When CeO2 (Fm-3m) is measured, the thermal conductivity is 11.7 W/(m K) (320 K, sample density 6.20 g/cm3).
Task: estimate the r²SCAN result for cubic CeO$_2$.
Answer: lowest optical phonon frequency at Γ (imaginary shown as negative) 270.9 1/cm, isotropic average of the lattice thermal conductivity tensor at room temperature 14.10 W/(m·K) and isotopically pure lattice thermal conductivity κ$_{pure}$ at room temperature, averaged over x, y and z 14.12 W/(m·K)

Task: estimate the PBEsol result for MgZn4S5 [I-4].
Answer: lowest optical phonon frequency at Γ (imaginary shown as negative) 93.24 1/cm, mean electronic dielectric constant ε$_∞$ 5.639, direction-averaged n(0) 2.375 and optical anisotropy Δn (n$_e$ − n$_o$) -0.002

Q: What does PBEsol give for half-Heusler LiZnP (-3% biaxial strain in (111), no Poisson relaxation)?
A: The lowest optical phonon frequency at Γ (imaginary shown as negative) is 250.3 1/cm.

Task: estimate the MACE-MPA-0 (machine-learned potential) result for orthorhombic CaTe$_3$ [Aea2, No. 41].
Answer: lowest optical phonon frequency at Γ (imaginary shown as negative) -49.50 1/cm

Task: estimate the optPBE-vdW result for monoclinic Cd$_3$ZnSe$_3$Te [Pm, No. 6].
Answer: lowest optical phonon frequency at Γ (imaginary shown as negative) 29.18 1/cm

Q: What does PBEsol give for tetragonal NiAuSn [I4/mmm, No. 139] (+1.5% uniaxial deformation along [100])?
A: The lowest optical phonon frequency at Γ (imaginary shown as negative) is 55.65 1/cm.

Task: estimate the AM05 result for tetragonal Mg$_4$LaAg [P4/mmm, No. 123].
Answer: lowest optical phonon frequency at Γ (imaginary shown as negative) 64.04 1/cm

Task: estimate the PBEsol result for monoclinic Rb$_2$PbCd$_2$Se$_4$ [C2/m, No. 12] (+3% uniaxial deformation along [010]).
Answer: lowest optical phonon frequency at Γ (imaginary shown as negative) 35.57 1/cm, mean electronic dielectric constant ε$_∞$ 6.551 and direction-averaged n(0) 2.560